Computed values

With DFT-PBEsol, we obtain for orthorhombic AlGa4AsP4 (Imm2) a cell volume per atom of 20.7 Å³ per atom.
With SevenNet-l3i5 (machine-learned potential), we obtain for MnCoGe (I4mm) (remark: doubtful: it relaxed to a cell whose proportions differ from the given one's by over 8%; without LO-TO splitting) a maximum zone-center phonon frequency (no LO-TO splitting) of 255 cm-1.
With MACE-MPA-0 (machine-learned potential), we obtain for SnSi3S8 (C2) (remark: without LO-TO splitting) a maximum zone-center phonon frequency (no LO-TO splitting) of 490 cm-1.
With AM05, we obtain for tetragonal GaAlPd5Ca (I4mm) a calculated energy band gap of 0.00 eV.
With r²SCAN+rVV10, we obtain for trigonal Ga2TeSe (P3m1) a cell volume per atom of 27.4 Å³ per atom.
Calculations on trigonal W2AlTlO8 (P-3m1) with DFT-r2SCAN yield an optical transition energy (median) of 8.104 eV.
Calculations on orthorhombic LuF3 (lutetium fluoride) (Pmmn) (in the unit cell of LaF3) with HSE06+BSE (remark: doubtful) yield a lowest direct exciton binding energy of 1.889 eV, a lowest dipole-allowed exciton energy of 6.196 eV and a refractive index at 589 nm including excitonic effects of 1.717. Measurements on unstrained LuF3 (Pnma) find a refractive index of 1.525 (at 589 nm).
With AM05, we obtain for monoclinic CrOF2 (C2/c) a cell volume per atom of 11.1 Å³ per atom.